{"formula": "RuNiCuAl", "sg": "No. 99", "case": "+2% uniaxial strain along [001]", "xc": "WC", "volume [Å³ per atom]": 12.2}
{"formula": "In3GaTe2Se2", "case": "2D form, -1% uniaxial strain in its plane, at right angles to a shortest lattice vector", "xc": "GGA-PBEsol", "energy relative to the unstrained cell [meV/atom]": 0.674, "uniaxial stress, positive in tension [N/m]": -0.469}